DFT results

Within r2SCAN+SOC, the (10-11) Ba₄Zn₂In surface (R-3m, rhombohedral) (9.8 Å slab) is found to have a work function Φ of 2.15 eV.
The (110) surface of Sc5RhAu4 (P4/mmm) (4.7 Å film) was studied in HSE12s, where its work function Φ equals 3.70 eV.
Within r2SCAN+D3(BJ), the (1 0 0) SrRh₂SiAs surface (I4mm, tetragonal) (6.2 Å slab) is found to have a work function Φ of 3.82 eV.
Within HSE06 hybrid DFT, the (10-10) surface of Os2B3 (P63/mmc) (7.6 Å film) is found to have a work function Φ of 5.27 eV.
Within DFT-LDA, the (1 0 0) CaAlSi surface (I4₁md, tetragonal) (12.6 Å slab) is found to have a work function Φ of 3.79 eV.
The (1 1 0) facet of GaO (gallium(II) oxide) (Imm2, orthorhombic) (5.8 Å slab) was studied in HSE06 hybrid DFT, where its work function Φ equals 5.10 eV.
Within DFT (PBEsol), the (001) surface of RhSb2 (P21/c) (9.0 Å film) is found to have a work function Φ of 4.58 eV.
the (0 1 0) Sc₂Ni₂Zn surface (Immm, orthorhombic) (7.7 Å slab) was studied in r2SCAN meta-GGA, where its work function Φ equals 3.85 eV.
Cd substituting for In in a sheet of InSbGeTe4 (1 in 4) was studied in r2SCAN meta-GGA (remark: doubtful), where its work function Φ equals 4.97 eV.
the (10-10) YbCuBi surface (P6₃mc, hexagonal) (7.9 Å slab) was studied in DFT (PBEsol), where its work function Φ equals 4.17 eV.
the (11-20) ZnInF₆ surface (R-3, rhombohedral) (13.2 Å slab) was studied in mTASK, where its work function Φ equals 10.27 eV.
The (100) surface of SrMgGaGe2 (I-4m2) (8.6 Å film) was studied in HSE12s, where its work function Φ equals 3.55 eV.
the (11-20) TiAuAl surface (P-6m2, hexagonal) (8.7 Å slab) was studied in DFT (PBEsol), where its work function Φ equals 4.61 eV.
the (1 1 0) HfZr₃VN₅ surface (I4mm, tetragonal) (4.5 Å slab) was studied in HSE06 hybrid DFT (remark: not the ground state), where its work function Φ equals 2.39 eV.
Within DFT (PBEsol), the (1 0 1) MoNi₄ surface (I4/m, tetragonal) (8.9 Å slab) is found to have a work function Φ of 4.85 eV.
Within r2SCAN meta-GGA, a (11-20) film of Ca2LaAg2Ge2 (about 11 Å thick (on the ordered crystal's own axes), with Cu for the outermost Ag) is found to have a work function Φ of 3.16 eV.
Within N12, P_Se in a sheet of TeSe₂ (1-in-24 replacement) is found to have a work function Φ of 4.95 eV.
the (0 1 0) Ni₂AuAgSn₄ surface (C2/m, monoclinic) (4.1 Å slab) was studied in HSE06 hybrid DFT, where its work function Φ equals 4.53 eV.
Within DFT (PBEsol), the (1 0 0) TbIr₂Ge₂ surface (P4/nmm, tetragonal) (8.3 Å slab) is found to have a work function Φ of 4.28 eV.
Within SOGGA, the (1 0 0) YRh₂Zn₄ surface (P4₂/mnm, tetragonal) (14.7 Å slab) is found to have a work function Φ of 4.13 eV.
the (0 0 1) PdAu₃Al surface (C2/m, monoclinic) (18.4 Å slab) was studied in HSE06 hybrid DFT, where its work function Φ equals 4.46 eV.
Within DFT (PBEsol), the (10-11) Mg₆PtAg₂ surface (P-3m1, trigonal) (3.7 Å slab) (remark: doubtful) is found to have a work function Φ of 3.25 eV.
Within r2SCAN+D3(BJ), the (101) surface of V8W (I4/mmm) (5.7 Å film) is found to have a work function Φ of 3.85 eV.
Within r2SCAN meta-GGA, the (0 0 1) Mg₅Pt₆Al surface (Immm, orthorhombic) (12.4 Å slab) is found to have a work function Φ of 4.15 eV.
The (1 0 0) facet of WGe₂ (tungsten digermanide) (Pnma, orthorhombic) (9.5 Å slab) was studied in r2SCAN meta-GGA, where its work function Φ equals 4.99 eV.
Within r2SCAN+rVV10, the (1 0 1) Ba₄Ga surface (I4/m, tetragonal) (11.6 Å slab) is found to have a work function Φ of 2.37 eV.
the (11-20) TiNbC surface (R3m, rhombohedral) (6.2 Å slab) was studied in optPBE-vdW, where its work function Φ equals 3.59 eV.
the (1 0 0) LaPdGa₂Si surface (Imm2, orthorhombic) (12.5 Å slab) was studied in r2SCAN+SOC, where its work function Φ equals 3.94 eV.
the (1 0 0) K₂NaCdF₆ surface (I4/m, tetragonal) (9.0 Å slab) was studied in r2SCAN+SOC, where its work function Φ equals 8.01 eV.
Within r2SCAN+D3(BJ), the (100) surface of YZrAs (I4/mmm) (6.1 Å film) is found to have a work function Φ of 3.28 eV.
Within r2SCAN+rVV10, the (1 1 0) V₂Pd₃ surface (Cmcm, orthorhombic) (8.9 Å slab) is found to have a work function Φ of 4.08 eV.
the (10-11) Pd₂AuSn₄ surface (R-3m, rhombohedral) (3.7 Å slab) was studied in HSE06 hybrid DFT, where its work function Φ equals 4.29 eV.